Calculated properties

Within PBEsol on HSE06 geometries, an Y_Ge center in Ge (at the measured lattice, charge 0, spin 1/2, about C3v symmetry, nucleus: Ge with 3 Ge at 2.51 to 2.52 Å and 1 Y at 3.58 Å, with the most spin) (remark: this charge is never the stable one; probably depends on the cell's size; sensitive to the k-mesh; the isotropic part lacks core polarization) is found to have an isotropic ⁷³Ge hyperfine constant of -147 MHz and a ⁷³Ge axial hyperfine parameter b (defined by A∥ = a + 2b) of -4.34 MHz.
Within DD-PBE0 on HSE06 geometries, F on O's site next to F on O's site in alpha-quartz GeO2 (P3121) (charge +1, spin 1/2, about C1 symmetry, nucleus: Ge with 4 O at 1.73 to 1.74 Å, 3.39 Å from the atom with the most spin) (remark: this charge is never the stable one; the isotropic part lacks core polarization) is found to have an isotropic ⁷³Ge hyperfine constant of -28.5 MHz and a ⁷³Ge axial hyperfine parameter b (defined by A∥ = a + 2b) of -1.63 MHz.